First-principles data

zirconium disilicide (ZrSi$_2$) in Cmcm, #63, jump of one host Si atom into a neighboring Si vacancy, Si(4c) → Si(4c), d = 3.47 Å, jump vector (0, 0.2, -0.5) in units of a, b, c, shortest Si-Si distance 2.39 Å at the initial site and 2.60 Å at the final site, Si being the nearest neighbor at both by DFT-PBEsol (remark: not checked against measurements) => migration energy E$_m$ 1.26 eV, energy barrier for the reverse jump 1.69 eV
bare Ru(0001) surface, reaction ethanedithiol → C2H5S2* + H* (by S-H scission; ethanedithiol = 1,2-ethanedithiol), surface cell area 1.01 nm² by r²SCAN+rVV10 (remark: not checked against measurements) => adsorbed-product state energy with respect to the isolated reactants (with annealing of the surface) -4.40 eV
amorphous InGaZnO$_4$ cooled from the melt at 270 K/ps, O atom (bonded to 3 In; 2.92 Å from the defect) at an O vacancy (charge +2; the missing O was bonded to 3 In; nearest metals In at 2.3 Å, In at 2.5 Å, In at 2.7 Å, In at 3.2 Å and Ga at 3.5 Å) by DFT-r2SCAN (remark: such values missed their lab check; a learned potential made the glass) => oxygen-17 quadrupolar coupling C_Q 4.99 MHz, EFG tensor asymmetry 0.20
β-Si$_3$N$_4$(0001) with surface group densities of 6.0 nm⁻² (OH) and 6.0 nm⁻² (NH), reaction O-H* + Ru(PhEt)(Et-chd) → O-Ru(PhEt)(Et-chd·H)* (Ru(PhEt)(Et-chd) = (1-ethyl-1,4-cyclohexadiene)(ethylbenzene)ruthenium), 1.50 nm² supercell, gas pressure 10 Pa by transition-state theory on HSE06-D3(BJ)//r²SCAN+rVV10 (remark: r2SCAN+rVV10 missed its lab check on sticking probabilities; a lower path may exist; the product can fall back, so it assumes a further step that takes 1 s; the slab has a lower form) => log10 of the net turnover frequency in s⁻¹ at 150 °C, neglecting competing reactions -14.3, log10 of the net turnover frequency in s⁻¹ at 250 °C, neglecting competing reactions -14.6, log10 of the net turnover frequency in s⁻¹ at 350 °C, neglecting competing reactions -14.9, log10 of the net turnover frequency in s⁻¹ at 450 °C, neglecting competing reactions -15.1